GGA-PBE gives MgZnGe2O6 in C2/c an E_form of -1.85 eV atom⁻¹.

PET-MAD-S 1.6 (machine-learned potential) gives Y2Sc2InN5 (yttrium scandium indium nitride) in R3m an E_form of -1.65 eV atom⁻¹.

SevenNet-l3i5 (machine-learned potential) predicts that intermetallic Au2AgPd5In2 in Pm has an E_form of -0.18 eV atom⁻¹.

RPBE gives ordered Sn0.5Ge0.5 in R-3m (remark: doubtful: it includes the strain energy of another functional's geometry) an E_form of 0.07 eV atom⁻¹.

GGA-PBEsol predicts that TaNb2C3 (tantalum niobium carbide) in R32 has an E_form of -0.22 eV atom⁻¹.

GGA-PBEsol gives Mg3PAs in Cmme an E_form of -0.45 eV atom⁻¹.

GGA-PBE gives WSSe in R3m (remark: doubtful: it includes the strain energy of another functional's geometry) an E_form of -0.67 eV atom⁻¹.

In experiments on AgF2 (Pbca), the formation enthalpy is -360 kJ/mol (298 K). rev-vdW-DF2 gives alpha-AgF2 in Pbca an E_form of -1.17 eV atom⁻¹.

Experimentally, ZrN (Fm-3m) has a formation enthalpy of -365.3 kJ/mol (fcc metal lattice, 298 K). SevenNet-l3i5 (machine-learned potential) gives rock-salt ZrN in Fm-3m an E_form of -1.72 eV atom⁻¹.

GGA-PBEsol gives intermetallic YAgMg in P-62m an E_form of -0.13 eV atom⁻¹.

DFT-LDA predicts that ZnCd3Se4O12 in P-1 has an E_form of -1.23 eV atom⁻¹.

SevenNet-0 (machine-learned potential) predicts that ordered AlAs0.5Sb0.5 in R3m has an E_form of -0.32 eV atom⁻¹.